According to B3LYP, RbTiO(PO4) (Pna21) has an elastic constant C33 of 152 GPa, an elastic constant C44 of 53.8 GPa and an elastic constant C66 of 46.8 GPa.
At the r²SCAN level, zinc-blende InP (F-43m) shows an elastic constant C33 of 98.1 GPa, an elastic constant C44 of 45.9 GPa and an elastic constant C66 of 45.9 GPa. As measured, it has a C44 of 45.6 GPa (zincblende, 300 K).
At the r2SCAN0 level, Zr2InC MAX phase (P6_3/mmc) shows an elastic constant C33 of 252 GPa, an elastic constant C44 of 84.5 GPa and an elastic constant C66 of 104 GPa.
At the GGA-PBE level, post-perovskite CaPtO3 shows an elastic constant C33 of 295 GPa, an elastic constant C44 of 59.6 GPa and an elastic constant C66 of 71.4 GPa.
According to BEEF-vdW, ZnTe (F-43m) has an elastic constant C33 of 57.9 GPa, an elastic constant C44 of 27.7 GPa and an elastic constant C66 of 27.7 GPa. In experiments on it, the C44 is 31.15 GPa (cubic, single crystal, 298 K).
At the optB88-vdW level, barringerite (Fe2P) shows an elastic constant C33 of 297 GPa, an elastic constant C44 of 97.4 GPa and an elastic constant C66 of 91.1 GPa.
According to GGA-PBEsol, V (Im-3m) has an elastic constant C33 of 294 GPa, an elastic constant C44 of 21.8 GPa and an elastic constant C66 of 21.8 GPa. In experiments on V (Im-3m), the C44 is 42.6 GPa (bcc, 298 K).
According to BLYP, cubic diamond (C) has an elastic constant C33 of 1024 GPa, an elastic constant C44 of 529 GPa and an elastic constant C66 of 529 GPa. Experiment gives it a C44 of 577.4 GPa (cubic, 298 K).
According to RPBE, monoclinic InNbO4 has an elastic constant C33 of 252 GPa, an elastic constant C44 of 59.2 GPa and an elastic constant C66 of 31.5 GPa.
According to rev-vdW-DF2, tetragonal BaWO4 has an elastic constant C33 of 83.5 GPa, an elastic constant C44 of 28.2 GPa and an elastic constant C66 of 36.3 GPa.
At the r2SCAN+D4 level, Ca3Cr2Si3O12 (Ia-3d) shows an elastic constant C33 of 316 GPa, an elastic constant C44 of 87.1 GPa and an elastic constant C66 of 87.1 GPa. Experimentally, Ca3Cr2Si3O12 (Ia-3d) has a C44 of 84 GPa (uvarovite, garnet, single crystal, 298 K).
At the rVV10 level, Th3P4-type La3S4 shows an elastic constant C33 of 112 GPa, an elastic constant C44 of 27.6 GPa and an elastic constant C66 of 27.6 GPa.
At the PBE+U level, O'3-NaNiO2 shows an elastic constant C33 of 177 GPa, an elastic constant C44 of 56.9 GPa and an elastic constant C66 of 73.4 GPa.
At the r2SCANh level, Ti3GeC2 (P63/mmc) shows an elastic constant C33 of 358 GPa, an elastic constant C44 of 149 GPa and an elastic constant C66 of 146 GPa.
At the revPBE+D3 level, Zr2SnC MAX phase shows an elastic constant C33 of 255 GPa, an elastic constant C44 of 107 GPa and an elastic constant C66 of 91.5 GPa.
According to PBE0, chalcopyrite CuAlS2 (I-42d) has an elastic constant C33 of 116 GPa, an elastic constant C44 of 50.5 GPa and an elastic constant C66 of 49.6 GPa.